Calculated properties

Calculations on a Ga atom (neighbours O at 1.85, 1.86 and 1.87 Å; H at 1.57 Å; nearest metal Zn at 2.63 Å; 1.57 Å from the defect) at interstitial H (charge -1; as H on metal; nearest metals Ga at 1.6 Å, Ga at 2.0 Å, In at 2.6 Å, Zn at 3.5 Å and Zn at 3.5 Å) in a-InGaZnO₄ (cooling rate 270 K/ps) with HSE06 ΔSCF on r2SCAN geometries (remark: not checked against measurements; a learned potential made the glass; usually not the lowest form at this charge; without the cell's charged background, about 0.2 eV higher per unit of positive charge) yield a gallium 2p core-level binding energy minus its mean value in the film without defects of -0.30 eV.